Computed values

r2SCAN+rVV10 predicts that Ni(BrO4)2·6H2O (P-3) has a mean Bader basin volume (Ni) of 8.8 Å³, a mean Bader basin volume (H) of 1.9 Å³, a mean Bader basin volume (Br) of 9.1 Å³ and a mean Bader basin volume (O) of 15.0 Å³.

r2SCAN+rVV10 gives zirconyl fluoride (Pca2_1) a mean Bader basin volume (Zr) of 9.9 Å³, a mean Bader basin volume (O) of 12.0 Å³ and a mean Bader basin volume (F) of 13.6 Å³.